Simulation summary

Calculations on a surface Ir atom (bonded to 9 Ir, and to I of the adsorbate; level with the adsorbate-free surface's top heavy atom; one of 3 alike) beside reacted HI (split into I (on Ir) and H (on Ir)) on Ir(111) (clean surface) (surface coverage 0.98 nm⁻²) with r2SCAN on r2SCAN+rVV10 geometries (remark: other products may be lower) yield a net Bader charge of the iridium atom in the ground state of -0.06 e and an atoms-in-molecules (AIM) charge on Ir with the core vacancy present and its charge counted of -0.20 e.